First-principles data

According to r2SCAN+rVV10, CoMn3Sb5 (P63/mmc, no. 194) has a ΔEf of 0.1 eV atom⁻¹.
According to r2SCAN+rVV10, MoS (P63/m, no. 176) has a ΔEf of -0.6 eV atom⁻¹.
At the vdW-DF-cx level, Tl2Sb2TeSe2S (P-1, no. 2) shows a ΔEf of -0.3 eV atom⁻¹.
According to r2SCAN+U, ErNi2ScO5 (P21/c) has a ΔEf of -2.7 eV atom⁻¹.
At the DFT (PBEsol) level, Ru2Fe3Nb2Ti3Sb5 (Imm2, no. 44) shows a ΔEf of -0.4 eV atom⁻¹.
According to r2SCAN meta-GGA, ZrNiCu2 (Pmmn) has a ΔEf of -0.2 eV atom⁻¹.
According to r2SCAN+rVV10, BiGeSe4 (C2/c) has a ΔEf of -0.3 eV atom⁻¹.
At the r2SCAN meta-GGA level, CuAgC (P-3) shows a ΔEf of 0.1 eV atom⁻¹.
At the HSE06+D3 level, In2Tl4Se5 (Pna21, no. 33) shows a ΔEf of -0.5 eV atom⁻¹.
At the r2SCAN+rVV10 level, IrBiYO5 (P-1, no. 2) shows a ΔEf of -2.0 eV atom⁻¹.
According to r2SCAN meta-GGA, TaHfN3 (Ibca, no. 73) has a ΔEf of -1.6 eV atom⁻¹.
At the r2SCAN+rVV10 level, Cd17Ag22S8 (P-4m2, no. 115) shows a ΔEf of -0.3 eV atom⁻¹.